AgBa8P5 (I-4, no. 82) by r2SCAN+rVV10 → theoretical density 4.83 g/cm^3, decomposition energy (negative if stable) -5 meV per atom, cohesive energy Ec 3.92 eV per atom
V3Ni2BiAg2O12 (I41/acd, no. 142) by r2SCAN+U → theoretical density 6.06 g/cm^3, decomposition energy (negative if stable) 22 meV per atom
Al2ReMo2Nb3 (C2, no. 5) by r²SCAN → theoretical density 9.21 g/cm^3, decomposition energy (negative if stable) 21 meV per atom, cohesive energy Ec 5.97 eV per atom, electronic DOS g(EF) 0.68 per eV per atom
HgCs2GeSe4 (C2/c, no. 15) by r2SCAN+rVV10 → theoretical density 5.23 g/cm^3, decomposition energy (negative if stable) -3 meV per atom, cohesive energy Ec 3.01 eV per atom
Cd2GaC (P-31m) by r²SCAN → theoretical density 6.83 g/cm^3, decomposition energy (negative if stable) 73 meV per atom, cohesive energy Ec 3.08 eV per atom, electronic DOS g(EF) 0.22 per eV per atom
Sb3AsO6 (P21) by r2SCAN+rVV10 → theoretical density 5.33 g/cm^3, decomposition energy (negative if stable) 18 meV per atom, cohesive energy Ec 4.26 eV per atom
GaHg2C (P21/c, no. 14) by r²SCAN → theoretical density 9.53 g/cm^3, cohesive energy Ec 2.80 eV per atom, electronic DOS g(EF) 0.27 per eV per atom
MoN (Cmc21, no. 36) by r²SCAN → theoretical density 9.07 g/cm^3, cohesive energy Ec 5.73 eV per atom, electronic DOS g(EF) 0.347 per eV per atom; vs experimental value: MoN (hexagonal): density 9.18 g/cm³ (theoretical (full) density)
K2Cd2W2Te4Br3Cl3 (P-3) by r2SCAN+rVV10 → theoretical density 5.56 g/cm^3, decomposition energy (negative if stable) 51 meV per atom, cohesive energy Ec 3.47 eV per atom
Sn3InSc5Se12 (P3m1, no. 156) by r2SCAN+rVV10 → theoretical density 5.15 g/cm^3, decomposition energy (negative if stable) 90 meV per atom, cohesive energy Ec 4.47 eV per atom
TaTiNdO6 (Pna21, no. 33) by r²SCAN → theoretical density 7.05 g/cm^3, decomposition energy (negative if stable) -17 meV per atom
ZnSb2 (Pbca, no. 61) by r²SCAN → theoretical density 5.51 g/cm^3, decomposition energy (negative if stable) -47 meV per atom, cohesive energy Ec 2.28 eV per atom
Tl2GeCl6 (Fm-3m) by r2SCAN+rVV10 → theoretical density 5.10 g/cm^3, decomposition energy (negative if stable) -8 meV per atom, cohesive energy Ec 3.04 eV per atom
Bi4Ba3 (P213, no. 198) by r2SCAN+rVV10 → theoretical density 7.11 g/cm^3, decomposition energy (negative if stable) 77 meV per atom, cohesive energy Ec 3.33 eV per atom
InGe2S (P-3m1) by r2SCAN+rVV10 → theoretical density 4.92 g/cm^3, decomposition energy (negative if stable) 17 meV per atom, cohesive energy Ec 3.80 eV per atom
AlK6O3 (P-1, no. 2) by r²SCAN → theoretical density 1.42 g/cm^3, decomposition energy (negative if stable) 40 meV per atom, cohesive energy Ec 3.20 eV per atom, electronic DOS g(EF) 0.29 per eV per atom